[RPBE + transition-state theory with a kT/h prefactor] Ge dangling bond back-bonded to three Ge atoms near the SiO2/Ge(001) interface, 1.1 Å into the Ge from interface 2, total charge 0, reaction: Ge-H → bare Ge + H in a nearby bond (remark: one path at one site in one model; the products have a lower arrangement; not checked against measurements): log10 kr (s⁻¹, ZPE-corrected, T = 125 °C) = 8.0, log10 kr (s⁻¹, ZPE-corrected, T = 400 °C) = 10.3
[DFT (PBEsol)] bare Al(111), band of the skeletal bend at C bonded to Mo and O (mixed with the skeletal bend at Mo bonded to three Al and five C; the highest in wavenumber of 4 such; 3 modes per cell) at the reacting site after the step Mo(CO)6 → Mo(CO)5* + CO*, 1.1 nm² cell (remark: not checked against measurements; the product may have lower forms): IIR per cell (E ⊥ surface) = 77 km/mol
[DFT-LDA] Ba-doped polar orthorhombic HfO2 (Pca2₁) with Ba on 6.25% of cation sites and charge-compensating vacancies on 3.12% of O sites, (001) film at -2% biaxial strain, one quasi-random Hf30Ba2O62 cell, single domain, axis 1 the long one and 3 along the polarization as counted from fluorite (remark: not checked against measurements): stiffness coefficient C44 = 94 GPa, stiffness coefficient C55 = 95 GPa, stiffness coefficient C66 = 128 GPa
[DD-RSH-CAM] magnesium zinc selenide MgZnSe2 [P-4m2], Mg-site Hf (Hf_Mg), an ordered alloy: shortest Hf–Se bond length, q = +2 = 2.53 Å, Hf dopant offset from the lattice site at q = +2 = 0.00 Å, shortest Hf–Se bond length, q = +1 = 2.57 Å, Hf dopant offset from the lattice site at q = +1 = 0.01 Å, shortest Hf–Se bond length, q = 0 = 2.54 Å, Hf dopant offset from the lattice site at q = 0 = 0.40 Å
[one-shot HSE06 on r2SCAN+rVV10 orbitals and geometries] (0001)-cut slab of B4 (wurtzite, P63mc) ZnO with 6 cationic layers and vacuum on both sides, 2×2 cell, with 1 × (O²⁻ added on the positive face and O²⁻ taken off on the negative face) per 36 Å² cell (remark: not checked against measurements; unsure, as the film's gap is nearly or fully closed in r2SCAN+rVV10): surface energy γ (mean of both faces) = 1.49 J/m², E − E_bulk(wurtzite, P63mc) = 279.4 meV per cation
[HSE06-D3(BJ)//r2SCAN+rVV10] (101) surface of α-cristobalite SiO2 with 4.9 Q³ silanols per nm², reaction Mg-O-H* + GaMe3 → Mg-O-GaMe2* + CH4 (next cycle's ligand exchange; following O-H* + MgCp2 → O-Mg(C5H5)* + CpH and then O-Mg(C5H5)* + H2O → O-Mg(OH)* + CpH; the grafted Mg is bonded to two O and one OH of the surface), 1.63 nm² cell (remark: not checked against measurements; the starting surface has a lower form): energy change on reactant adsorption (adsorbed minus separated) = -1.28 eV, energy of the separated products relative to the separated reactants = -1.20 eV, reaction energy ΔEr before product desorption, referenced to the separated reactants = -1.30 eV, desorption energy of the gas-phase product = 0.10 eV
[PBEsol + non-self-consistent spin-orbit coupling on rescaled r2SCAN geometries] Pt2Al3 intermetallic [P-3m1], freestanding 0.63-nm-thick (01-12)-oriented thin film, 9 atomic layers, 300 K, current along [2-1-10] (remark: not checked against measurements): ballistic conductance per unit width = 4.06 G₀/nm, area-specific ballistic conductance G_bal/A = 0.496 ×10¹⁵ S/m², ballistic conductance per unit area normalised by its bulk value = 1.04, CRTA conductivity divided by the bulk value at identical τ = 0.695
[DFT (PBEsol)] a 2-atom Ag cluster on hydroxylated monoclinic HfO2(-111), with 2.3 terminal OH and 2.3 bridging OH per nm², lowest form found, unreacted with the surface (remark: the same calculation in r2SCAN+rVV10 missed its lab check): energy gain per atom on clustering of isolated adatoms (positive if clustering is favourable) = 1.01 eV, single-atom removal energy, referenced to an isolated adatom on the surface = 2.01 eV, E/atom above the bulk metal = 1.43 eV, cohesive energy per atom of the adsorbed cluster, including its bonding to the surface, vs. free atoms (positive = bound) = 1.65 eV